the reaction Ni(iPr-amd)2* + H* → Ni(iPr-amd)* + HiPr-amd* on Al-terminated NiAl(100), HiPr-amd: N,N'-diisopropylacetamidine, iPr-amd: N,N'-diisopropylacetamidinate by rev-vdW-DF2 (remark: this method missed its lab check; an adsorbed state has a lower form, perhaps behind a barrier; the path may rise further; a lower minimum lies just before the saddle; only an estimate, as no saddle converged; the top lies below the separated reactants or products) → activation barrier from the separately adsorbed reactants -0.33 eV
reaction of adsorbed ZrF4 with adsorbed AlH3 to adsorbed AlH3F and adsorbed ZrF3 on Al-terminated D0₂₃-ZrAl3(110) by r2SCAN+rVV10//rev-vdW-DF2 (remark: the same calculation in rev-vdW-DF2 missed its lab check) → activation barrier from the separately adsorbed reactants 1.39 eV
reaction Al(N(CH3)2)* + H* → Al* + HN(CH3)2* on Al/Cu-terminated η2-CuAl(001) (axes b < c < a) by rev-vdW-DF2 (remark: this method missed its lab check; the saddle is only one stage's, and another may be higher; a lower path, on which other bonds change too, may exist; DFT didn't follow the whole path) → activation barrier from the separately adsorbed reactants 1.59 eV
the reaction Rh(C2H4)2(acac)* + O* → Rh(CH3C(O)CHC(CH2)O)(C2H4)2* + OH* on Rh(211) precovered with 7.9 O per nm², 1.78 nm² cell, acac: acetylacetonate by r2SCAN+rVV10//rev-vdW-DF2 (remark: the same calculation in rev-vdW-DF2 missed its lab check on clean surfaces' barriers; the surface itself rearranges; the layer rearranges into a higher form than its reference, and a lower one may exist; the barrier may be too high, as the path starts above the reactants' lowest state; the slab's lower magnetic state isn't used) → activation barrier from the separately adsorbed reactants 1.04 eV
reaction H2O* + F* → HF* + OH* on the Ir(100) surface by rev-vdW-DF2 (remark: this method missed its lab check; a lower minimum lies just before the saddle; the top lies below the separated reactants or products) → activation barrier from the separately adsorbed reactants -0.16 eV
H2* + F* → HF* + H* on Ru(0001) predosed to 11.8 F per nm², 1.02 nm² cell by RPBE//rev-vdW-DF2 → activation barrier from the separately adsorbed reactants 1.07 eV
the reaction HfCpNCl* + H* → HfCpN* + HCl* on Hf/N-terminated HfN(100) by RPBE//rev-vdW-DF2 (remark: only an estimate, as no saddle converged; a reactant or product has no intact minimum) → activation barrier from the separately adsorbed reactants 3.60 eV
reaction MoH2Cp2* + O* → MoH2(Cp)* + cyclo[CH(O)CHCHCHCH]* on Mo(321) precovered with 10.8 O per nm², 1.67 nm² cell by rev-vdW-DF2 (remark: this method missed its lab check on clean surfaces' barriers; an adsorbate's ring lies on the surface, and has nearly left its metal; an adsorbed state may be short-lived; it may split as it lands; the barrier may be far too high, as the path may not begin at the reactant's lowest pose; the layer rearranges into a higher form than its reference, and a lower one may exist; the barrier may be too low, as DFT didn't follow the whole path; DFT didn't follow the whole path) → activation barrier from the separately adsorbed reactants 2.86 eV
the reaction MoCl4* + Si* → MoCl3* + SiCl* on Si-terminated tetragonal MoSi2(112) precovered with 16.9 Si per nm², 1.24 nm² cell by RPBE//rev-vdW-DF2 (remark: the surface itself rearranges; the layer rearranges into a lower form than its reference; the layer has a lower arrangement that the search missed) → activation barrier from the separately adsorbed reactants 0.22 eV